{"formula": "SiC", "sg": "P63mc", "case": "Si vacancy at the C core of the Frank partial of vacancy type, 4H polytype, Burgers vector 1/4[0001], line along ⟨11-20⟩, fault plane (0001), lowest core structure found, one defect per 12.3 Å of line", "xc": "HSE06 on r2SCAN geometries", "remark": "the same calculation in r2SCAN missed its lab check in Si; a neighbour fills the vacancy at the core or in the bulk", "binding energy to the dislocation (positive = attractive) at a Fermi level 0.74 eV above the VBM [eV]": 2.80, "binding energy to the dislocation (positive = attractive) at a Fermi level 2.27 eV above the VBM [eV]": 3.96}
{"formula": "cleavage of the Si–N bond by aqueous HF2⁻ in the Si(OH)3-NHSi(CH3)3 cluster model of SiCN", "case": "3 added explicit waters, c(etchant) = 1 mol/L, along the associative path", "xc": "ωB97M-V/C-PCM//B3LYP-D4", "remark": "this method missed its lab check; the change with temperature is unreliable; ωB97M-V's Si-N barriers are far below those from measured etch rates", "log10 of the pseudo-first-order Eyring rate constant per bond in s⁻¹ at 80 °C and 1 mol/L etchant": 2.9}
{"formula": "gallium nitride", "case": "substitutional P impurity at the N site next to F at an interstitial site, charge +1, atom: P with 1 F at 1.68 Å and 3 Ga at 2.20 to 2.22 Å, part of the defect", "xc": "DFT-r2SCAN", "ground-state Bader charge of P [e]": -0.09}
{"formula": "one Sr atom on free-standing graphene with a trivacancy", "case": "where it lands, in a periodic sheet of 69 atoms", "xc": "r2SCAN+rVV10", "work function Φ from the vacuum level on the atom's side [eV]": 3.06}
{"formula": "germanium-doped ZrO2, monoclinic P21/c polymorph, 3.12% cation-site doping", "case": "relaxed lattice parameters and positions (zero stress), one Zr31GeO64 SQS, no configurational averaging", "xc": "DFT-r2SCAN", "remark": "not checked against measurements", "total energy difference with respect to the polar Pca2_1 polymorph [meV per formula unit]": -46.6}
{"formula": "copper", "sg": "#225", "case": "brittle cleavage on a (111) plane containing an interstitial nitrogen layer, 4.52 N atoms/nm² (1 per 4 primitive surface cells), charge-neutral supercell, cleaved between atomic layers 2.06 Å apart", "xc": "DFT-r2SCAN", "remark": "not checked against measurements", "segregation energy per N atom from the bulk to the relaxed fracture surface (negative for an embrittler) [eV]": -0.70, "relaxed (W_sep − W_sep,pure)/W_sep,pure [%]": -16.1, "energy per unit cross-sectional area to cleave into two relaxed surfaces [J/m²]": 2.64}
{"formula": "a-SiO2 with OH coverage of 4.1 nm⁻²", "case": "surface Si atom (bonded to 4 O, and to C of the adsorbate; 1.4 Å below the adsorbate-free surface's top heavy atom) beside intact adsorbed 1,3-dimethylimidazol-2-ylidene, areal coverage of 0.69 per square nanometer", "xc": "r2SCAN on r2SCAN+rVV10 geometries", "remark": "one small patch, and a learned potential made the glass; the surface is metastable, as it has a lower form; at best metastable, as a reacted form is lower", "ground-state Bader charge of Si [e]": 3.20, "Bader charge on core-ionised Si, counting the hole's positive charge [e]": 3.21}
{"formula": "cleavage of the RhCl(CO)–CO bond in gas-phase RhCl(CO)2", "xc": "B2GP-PLYP-D3(BJ)//ωB97X-D3(BJ)", "remark": "not checked against measurements; a ground state's spin is unsure", "bond cleavage energy at 0 K [eV]": 2.10}